Simulation summary

Q: What does ωB97M-V/SMD//B3LYP-D4 give for Si-C bond breaking by aqueous N(CH3)4⁺ OH⁻ etchant in the Si(OH)3-CH3 cluster model of low-k carbon-doped oxide (3 further explicit waters, etchant at 1 mol/L, its parts already together, associative path) (remark: this method missed its lab check; B3LYP-D4 and ωB97M-V disagree, so the saddle may be misplaced)?
A: The Gibbs energy barrier at 25 °C (largest rise from the reactants or any minimum reached first) is 125.2 kJ/mol and the log10 of the Eyring rate per bond in s⁻¹ (25 °C, 1 mol/L of preassociated etchant) is -9.1.

Q: What does rev-vdW-DF2//r2SCAN+rVV10 give for the reaction Ru(tmm)(CO)3 → Ru(tmm)(CO)2* + CO* (Ru(tmm)(CO)3 = tricarbonyl(trimethylenemethane)ruthenium) at a full inhibitor layer of acetylacetone (enol) (bound by Hacac → C5H7O2* + ½ H2; 3.3 per nm²) on clean Mo(110) (1.54 nm² cell) (remark: not checked against measurements; a higher saddle may lie on the way; an unconfirmed saddle)?
A: The transition-state energy (relative to the separated reactants) is 2.57 eV, the activation barrier (from the adsorbed state) is 3.02 eV and the shift of the transition-state energy by the inhibitor (inhibited less uninhibited surface, each at its best site) is 7.32 eV.

Task: estimate the r2SCAN meta-GGA result for ZrO2 (polar orthorhombic Pca2₁) doped with Yb on 6.25% of the cation sublattice and charge-balanced by vacancies on 1.56% of O sites (stress-free, one quasi-random Zr30Yb2O63 cell, single domain, axis 1 the long one and 3 along the polarization as counted from fluorite) (remark: not checked against measurements).
Answer: piezoelectric constant e33 -1.25 C/m², piezoelectric constant e31 -1.48 C/m², piezoelectric constant e32 -1.71 C/m², piezoelectric constant e15 -0.22 C/m² and piezoelectric constant e24 0.71 C/m²

Task: estimate the r2SCAN meta-GGA result for the bcc Mo(110) / D513 Cu2Al3(11-20) junction (listed from the bottom up, matched at 11:2 surface cells, strained by up to 2.3%, each crystal's close-packed rows turned from the last one's by 9°) (remark: this method missed its lab check; an idealized interface; a lower structure may exist).
Answer: work of adhesion (between the lower Mo and the upper Cu2Al3) 3.38 J/m²

Task: estimate the r2SCAN+rVV10 result for the reaction [C5H7O2]* + HfI4 → I* + [C5H7O2]HfI3* at a full inhibitor layer of acetylacetone (enol) (bound by Hacac → C5H7O2* + ½ H2; 2.7 per nm²) on bare Cu(111) (1.48 nm² cell) (remark: not checked against measurements; from a constrained structure, not a true saddle; the top may be a constrained point on the way into the layer).
Answer: transition-state energy (relative to the separated reactants) -0.38 eV

Q: What does optB88-vdW//rev-vdW-DF2 give for the reaction CH3NHCCH* → CH3NCCH* + H* on Al/Co-terminated CoAl(110) (remark: not checked against measurements)?
A: The reaction energy (each species adsorbed separately) is -0.10 eV.

Task: estimate the r2SCAN on r2SCAN+rVV10 geometries result for Gd(Hf) substitutional point defect at the 180° domain wall with (100) wall plane in FE orthorhombic Pca2_1 Hf0.5Zr0.5O2 (with the tetragonal pattern reversed and the polar layers in register, cations ordered in planes that alternate along c, charge -1, defect at (0, 0, 0) of the non-polar parent's cell, one defect per 51 Å² of wall, wall moving with oxygen crossing the cation plane) (remark: not checked against measurements).
Answer: barrier for the same area of wall without the defect 0.105 eV

Q: What does LAK on r2SCAN geometries give for an O atom (neighbours Ga at 1.85 Å (which has 3 O), Ga at 1.89 Å (5 O), Zn at 1.94 Å (5 O); 3.2 Å from the defect) at an O vacancy holding one H (charge 0; as H on metal; the missing O was bonded to 1 In, 1 Ga and 2 Zn; nearest metals Ga at 1.8 Å, Zn at 2.1 Å, In at 2.4 Å, Zn at 2.5 Å and Ga at 3.5 Å) in a-InGaZnO4 (cooling rate 3 K/ps) (remark: a learned potential made the glass; it may ionize in a larger cell; this form is never the stable one in HSE06)?
A: The net s spin on the atom (in its PAW sphere) is 0.006 electrons and the net p spin on the atom (in its PAW sphere) is 0.060 electrons.

Task: estimate the transition-state theory on rev-vdW-DF2//r2SCAN+rVV10 result for bis(cyclopentadienyl)ruthenium adsorbed on a full inhibitor layer of acetylacetone (enol) (bound by Hacac → C5H7O2* + ½ H2; 2.5 per nm²), less one molecule per cell, on clean Ru(0001) (1.57 nm² cell, gas at 10 Pa) (remark: not checked against measurements; with estimated vibrations).
Answer: log10 of the equilibrium fractional coverage by the intact molecule, ignoring reactions (250 °C) -6.8

Q: What does HSE06 hybrid DFT give for oxygen vacancy near the Al2O3/Si(001) interface (4.3 Å into the amorphous Al2O3 from interface 1, the upper (001) face of Si against Al2O3, at a site bonded to 3 Al) (remark: one site in one model)?
A: The net spin moment (charge state +2) is 0.00 μB and the shortest distance across the vacancy, Al-Al (charge state +2) is 3.41 Å.

Task: estimate the ωB97M-V/SMD//B3LYP-D4 result for attack by H3PO4(aq) on the SiON model cluster Si(NH2)3-OSiH3 with rupture of the Si–O bond (3 further explicit waters, etchant at 1 mol/L, associative path) (remark: this method missed its lab check; probably overstates the barrier, as another protonated group would leave first).
Answer: Gibbs energy barrier at 25 °C (largest rise from the reactants or any minimum reached first, even off the path) 115.6 kJ/mol, log10 of the Eyring rate per bond in s⁻¹ (25 °C, 1 mol/L of etchant) -7.5 and log10 of the second-order Eyring rate constant per bond in L mol⁻¹ s⁻¹ (25 °C, dilute limit) 8.7

Q: What does HSE06-D3//r2SCAN+rVV10 give for CF2/a-SiO2 (dried surface, strained exposed Si, 1.4 free OH nm⁻²) (coverage 0.69 per nm², intact) (remark: the same calculation in r2SCAN+rVV10 missed its lab check; one small patch, and a learned potential made the glass; the surface is metastable, as it has a lower form; at best metastable, as a reacted form is lower in r2SCAN+rVV10)?
A: The adsorption energy (negative if bound) is -0.38 eV.

Task: estimate the r2SCAN+rVV10 result for Y,F-codoped polar orthorhombic HfO2 (Pca2₁) with Y on 12.5% of cation sites and F on 6.25% of anion sites (stress-free, one quasi-random Hf28Y4O60F4 cell, uniform polarization reversal with oxygen crossing the cation planes, through Pbcm).
Answer: volume per cation site (at the transition state) 33.32 Å³ and calculated band gap (at the transition state) 4.69 eV

Q: What does r2SCAN+rVV10 give for free-standing α-Al2O3 in the corundum structure (R-3c, (01-12) slab, thickness = 8 cation layers) (indexed on a 4.8 × 4.8 × 13.0 Å cell, bare) (remark: not checked against measurements; the k-mesh can miss a band edge)?
A: The electron affinity (from the bulk band edge, mean of both faces) is 0.10 eV.

Task: estimate the r2SCAN meta-GGA result for F interstitial at the Σ3 (111)[1-10] symmetric tilt grain boundary in CsCl-type NiAl (most stable site, one solute atom per 0.57 nm²).
Answer: shortest F-Al distance from the solute 1.94 Å, shortest F-Ni distance from the solute 2.56 Å, Bader charge of the F solute -1.06 e and Voronoi volume of the F solute 10.1 Å³

Q: What does rev-vdW-DF2 give for hexagonal boron nitride (P-6m2, no. 187) (remark: not checked against measurements)?
A: The harmonic enthalpy of formation at 298 K (from α-boron and N2 gas at 1 bar) is -1.294 eV/atom.

Task: estimate the PBE0-D3(BJ) on r2SCAN+rVV10 geometries result for the reaction P=O + HF → P(F)-OH of one molecule with one P=O bond in PSG with a cation fraction P/(P + Si) of 1/9 (model Si32P4O74) (at one 1.45 Å bond picked for a low transition state, with the attacked P bonded to 4 O, and the double bond's O to 1 P) (remark: barely checked against measurements; the glass is a bond-switching model; other bonds change too; probably about 0.2 eV too low, to judge by coupled cluster on molecules; the highest of 2 saddles).
Answer: transition-state energy (relative to the free gas and the empty glass) 0.17 eV and activation barrier (from the molecule's lowest state beside the bond) 0.64 eV

Q: What does BEEF-vdW on rescaled rev-vdW-DF2 geometries give for I in place of one Si atom 5.1 Å below the Si-terminated C49-TiSi2(021) surface (axes a < c < b) (remark: the same calculation in rev-vdW-DF2 missed its lab check on pure metals; the real surface would probably be partly covered by its own adatoms)?
A: The substitution energy (I taken from gaseous HI minus ½ H2, Si returned to solid Si) is 3.44 eV.

Task: estimate the a mean-field microkinetic model on optB88-vdW//rev-vdW-DF2 (worse than guessing on published processes) result for Rh thermal ALD on Rh(111) (precursor: RhCp(1,3-butadiene), first reactant: O2, second reactant: CH3OH) (doses: 10 Pa for 2 s then 100 Pa for 10 s then 100 Pa for 10 s, with 5 s purges) (remark: this model missed its lab check; the precursor already loosens a ligand as it lands; the model has no sink for the precursor's carbon, so any that stays limits growth; no growth of Rh, with solid C favoured; that may be false, as this functional puts deposition too far uphill; not yet steady).
Answer: net Rh growth per cycle (100 °C) 0.035 atoms/nm²

Q: What does optB88-vdW//rev-vdW-DF2 give for Ta(HI)NI3 adsorbed on N-terminated ε-TaN(10-11) (remark: the same calculation in rev-vdW-DF2 missed its lab check; some starts fell apart, so it may be short-lived)?
A: The formation energy (against Ta(s), HI(g), NH3(g) and H2(g)) is -7.24 eV.

Task: estimate the transition-state theory on optB88-vdW//r2SCAN+rVV10 result for tetrakis(dimethylamido)hafnium adsorbed on a full inhibitor layer of hexafluoroacetylacetone (enol) (bound by Hhfac + OH* → C5HO2F6* + H2O; 2.5 per nm²) on amorphous HfO2 with 6.7 OH per nm² (1.19 nm² cell, gas at 10 Pa) (remark: not checked against measurements; one patch of a glass that a learned potential made; with estimated vibrations).
Answer: log10 of the equilibrium fractional coverage by the intact molecule, ignoring reactions (250 °C) -7.3

Task: estimate the transition-state theory on optB88-vdW//r2SCAN+rVV10 (no better than guessing on published processes) result for the initial uptake of MoO2Cl2 with no inhibitor on bare Mo(110) versus bare amorphous HfO2 (precursor at 10 Pa) (remark: r2SCAN+rVV10 missed its lab check on sticking probabilities; first steps on ideal surfaces, not a film's selectivity; one patch of a glass that a learned potential made; the limits are for a further step that takes 1 s or no time; this approach missed its lab check on selectivity; uptake on Mo(110) may be too high; uptake on bare HfO2 may be too high).
Answer: lower limit of log10 of the uptake rate on Mo(110) over that on bare HfO2 (550 °C) 0.0 and upper limit of log10 of the uptake rate on Mo(110) over that on bare HfO2 (550 °C) 2.2

Q: What does r2SCAN meta-GGA give for an O atom (bonded to 2 In and 1 Zn; 2.73 Å from the defect) at an O vacancy holding two H (charge 0; as two H on metals; the missing O was bonded to 2 In and 2 Zn; nearest metals Zn at 1.9 Å, In at 2.2 Å, Zn at 2.5 Å, In at 2.5 Å and Zn at 3.0 Å) in amorphous mixed oxide of indium, gallium and zinc in the atomic proportions 3:1:1 (remark: not checked against measurements; a learned potential made the glass; with the core hole its sign may differ)?
A: The initial-state O 1s binding-energy shift (relative to its element's mean in the defect-free film) is -0.44 eV and the initial-state O 1s binding-energy shift (relative to the same atom without the defect) is 0.10 eV.

Q: What does HSE06-D3(BJ)//r2SCAN+rVV10 give for the reaction GeH4(g) → GeH3* + H* (dissociative adsorption) at the two atoms of one dimer (bare Ge and bare Ge) on bare Si0.75Ge0.25(001)-2×1 surface, epitaxially strained to silicon (−1.0%) (2.36 nm² cell) (remark: r2SCAN+rVV10 missed its lab check on barriers; one random arrangement of the alloy)?
A: The activation barrier (from the adsorbed state) is 0.74 eV, the transition-state energy (relative to the separated reactants) is 0.20 eV, the reverse barrier is 2.01 eV and the overall barrier (largest rise from any state to a later one) is 0.74 eV.